Simulation summary

crystal	space group	functional	result
In2Ga5N7	I-4m2	SevenNet-0+D3(BJ) (machine-learned potential)	shear modulus (Hill average) 71.64 GPa; Young's modulus (Hill average) 187.7 GPa; elastic constant C11 284.6 GPa; elastic constant C12 66.24 GPa; elastic constant C13 138.3 GPa; elastic constant C33 229.1 GPa
Y4PO4I	C2/m	MACE-MPA-0 (machine-learned potential)	shear modulus (Hill average) 36.18 GPa; Young's modulus (Hill average) 94.52 GPa; Poisson's ratio (Hill average) 0.306; longitudinal speed of sound in a polycrystal 5.027 km/s; transverse speed of sound in a polycrystal 2.656 km/s; elastic Debye temperature 333.1 K
V2WMo	Fm-3m	PET-OMat-S (machine-learned potential)	shear modulus (Hill average) 51.22 GPa; Young's modulus (Hill average) 142.9 GPa; elastic constant C11 344.9 GPa; elastic constant C12 169.2 GPa; elastic constant C44 35.13 GPa; Poisson's ratio (Hill average) 0.395
SrSi2	P-3m1	PET-OMat-S (machine-learned potential)	shear modulus (Hill average) 38.45 GPa; Young's modulus (Hill average) 93.08 GPa; elastic constant C11 115.9 GPa; elastic constant C12 41.42 GPa; elastic constant C13 23.89 GPa; elastic constant C33 83.02 GPa
Zn2SnS3	P-3m1	PET-OMat-S (machine-learned potential)	shear modulus (Hill average) 28.18 GPa; Young's modulus (Hill average) 74.34 GPa; elastic constant C11 102.4 GPa; elastic constant C12 50.95 GPa; elastic constant C13 47.45 GPa; elastic constant C33 120.4 GPa
ordered AlTe0.25Se0.25S0.5	P3m1	MACE-MPA-0+D3(BJ) (machine-learned potential)	shear modulus (Hill average) 14.76 GPa; Young's modulus (Hill average) 37.87 GPa; elastic constant C11 59.92 GPa; elastic constant C12 21.69 GPa; elastic constant C13 17.62 GPa; elastic constant C33 36.42 GPa
Al3VN	Pm-3m	SevenNet-l3i5 (machine-learned potential)	shear modulus (Hill average) 29.18 GPa; Young's modulus (Hill average) 79.35 GPa; elastic constant C11 119.2 GPa; elastic constant C12 81.82 GPa; elastic constant C44 39.35 GPa; Poisson's ratio (Hill average) 0.360
ordered Sn0.5Ge0.5Ti2O6	C2	SevenNet-0 (machine-learned potential)	shear modulus (Hill average) 11.76 GPa; Young's modulus (Hill average) 25.52 GPa; Poisson's ratio (Hill average) 0.085; longitudinal speed of sound in a polycrystal 3.043 km/s; transverse speed of sound in a polycrystal 2.049 km/s; elastic Debye temperature 249.9 K